compound  system  theory  remark  result
Ga2O3 with an amorphous structure  Ga atom (with a share of the trapped electrons; neighbours O at 1.90, 1.93, 2.05 and 2.19 Å; nearest metal Ga at 2.36 Å; 1.92 Å from the defect) at an O vacancy holding one H (charge -1; as H on metal; the missing O was bonded to 3 Ga; nearest metals Ga at 1.7 Å, Ga at 1.9 Å, Ga at 2.2 Å, Ga at 2.7 Å and Ga at 3.2 Å)  LAK on r²SCAN geometries  such values missed their lab check; a learned potential made the glass; metals trap two of the electrons, and in HSE06 such forms are almost never as stable as charge +1  C_Q(⁷¹Ga) -31.1 MHz; quadrupolar asymmetry 0.60
gaseous CoCl2(AsH3)⁻  triplet, anion of: (arsine)dichlorocobalt  ωB97X-D3(BJ)  -  maximum Hirshfeld atomic spin population for Cl 0.05; Hirshfeld spin population on the arsine ligand 0.01